{"compound": "Mg2WRh3", "space_group": "P4/mmm, no. 123", "method": "r²SCAN", "mean Bader charge (Mg) [e]": 1.58, "mean Bader charge (W) [e]": 0.86, "mean Bader charge (Rh) [e]": -1.34}
{"compound": "Ti3TaIn2", "space_group": "P4/mmm", "method": "r²SCAN", "mean Bader charge (Ti) [e]": 0.91, "mean Bader charge (Ta) [e]": -0.87, "mean Bader charge (In) [e]": -0.93}
{"compound": "Ca4SnBi2", "space_group": "C2/m, no. 12", "method": "r2SCAN+rVV10", "mean Bader charge (Ca) [e]": 1.36, "mean Bader charge (Sn) [e]": -1.87, "mean Bader charge (Bi) [e]": -1.78}
{"compound": "Ba7Sr5", "space_group": "C2/m, no. 12", "method": "r²SCAN", "mean Bader charge (Ba) [e]": 0.18, "mean Bader charge (Sr) [e]": -0.25}
{"compound": "C9H10AgClN6O4", "space_group": "P-1", "method": "r2SCAN+rVV10", "mean Bader charge (Ag) [e]": 0.65, "mean Bader charge (C) [e]": 0.65, "mean Bader charge (O) [e]": -1.06, "mean Bader charge (N) [e]": -1.15, "mean Bader charge (H) [e]": 0.14, "mean Bader charge (Cl) [e]": 3.30}
{"compound": "Ba8Bi5S", "space_group": "I-4, no. 82", "method": "r2SCAN+rVV10", "mean Bader charge (Ba) [e]": 1.25, "mean Bader charge (Bi) [e]": -1.70, "mean Bader charge (S) [e]": -1.51}
{"compound": "InAlS2", "space_group": "C2/m, no. 12", "method": "r2SCAN+rVV10", "mean Bader charge (In) [e]": 0.67, "mean Bader charge (Al) [e]": 2.34, "mean Bader charge (S) [e]": -1.51}
{"compound": "SrZnBi2", "space_group": "I4/mmm, no. 139", "method": "r2SCAN+rVV10", "mean Bader charge (Sr) [e]": 1.38, "mean Bader charge (Zn) [e]": 0.18, "mean Bader charge (Bi) [e]": -0.78}